First-principles data

V_O near the a-Hf<sub>0.5</sub>Zr<sub>0.5</sub>O<sub>2</sub>/a-SiO<sub>2</sub> interface, 2-coordinated site (all Si) in amorphous SiO<sub>2</sub>, 3.1 Å away from interface 1
functional: HSE06
remark: one site in one model; a metastable level; a nearby site is lower; a lower state of another sort isn't counted; not converged with the cell's size; this method missed its lab check
ε(+2/+1) − E<sub>VBM</sub>, a-Hf<sub>0.5</sub>Zr<sub>0.5</sub>O<sub>2</sub>: 3.49 eV
CTL (+2/+1) depth below the a-Hf<sub>0.5</sub>Zr<sub>0.5</sub>O<sub>2</sub> CBM: 1.82 eV
ε(+2/+1) − E<sub>VBM</sub>, a-SiO<sub>2</sub>: 4.24 eV
CTL (+2/+1) depth below the a-SiO<sub>2</sub> CBM: 3.23 eV